Simulation summary

r2SCAN meta-GGA predicts that CuCr4TiSe8 (F-43m) has a density of 5.38 g/cm³.
r2SCAN+rVV10 predicts that C<sub>10</sub>H<sub>10</sub>AgF<sub>6</sub>N<sub>4</sub>PS (P2<sub>1</sub>2<sub>1</sub>2, orthorhombic) has a density of 2.30 g/cm³.
r2SCAN+rVV10 gives Au<sub>4</sub>Sr<sub>2</sub>GeSb<sub>3</sub> (P-4m2, tetragonal) a density of 9.55 g/cm³.
r2SCAN+U predicts that Sr2La2Cr3MoO12 (C2/m) has a density of 6.25 g/cm³.
r2SCAN meta-GGA gives Ca<sub>6</sub>Sr<sub>12</sub>Ba (R-3, rhombohedral) a density of 2.37 g/cm³.
r2SCAN+rVV10 gives Sc<sub>6</sub>CoTe<sub>5</sub> (C2/m, monoclinic) a density of 5.44 g/cm³.
r2SCAN meta-GGA predicts that Tl<sub>6</sub>Ge<sub>2</sub>O<sub>7</sub> (P-3, trigonal) has a density of 7.04 g/cm³.
r2SCAN meta-GGA predicts that barium titanate (BaTiO<sub>3</sub>) (Amm2, orthorhombic) has a density of 5.95 g/cm³. Measurements on BaTiO3 (phase II) find a density of 6.02 g/cm³ (calculated density, as from X-ray cell).
r2SCAN+U+rVV10 gives CrH2P3O10·2H2O (P2/c) a density of 2.54 g/cm³.
r2SCAN meta-GGA predicts that MgAgIn2 (I4/mmm) (remark: elastically unstable) has a density of 6.96 g/cm³.
r2SCAN+U predicts that V<sub>8</sub>Ni<sub>2</sub>O<sub>15</sub> (C2/c, monoclinic) has a density of 5.10 g/cm³.
r2SCAN meta-GGA predicts that Zn<sub>2</sub>Mg<sub>6</sub>Y (P4/mmm, tetragonal) (remark: elastically unstable) has a density of 3.12 g/cm³.
r2SCAN meta-GGA gives ZnRh<sub>3</sub>Zr<sub>2</sub> (P-3m1, trigonal) (remark: elastically unstable) a density of 9.49 g/cm³.
r2SCAN meta-GGA predicts that Ba2CuIn4Ga3 (P-4m2) has a density of 6.53 g/cm³.
r2SCAN+rVV10 gives Mo<sub>3</sub>Te<sub>4</sub>Se<sub>2</sub> (P3m1, trigonal) a density of 7.16 g/cm³.
r2SCAN meta-GGA gives HgMg<sub>3</sub> (P6<sub>3</sub>/mmc, hexagonal) a density of 5.25 g/cm³.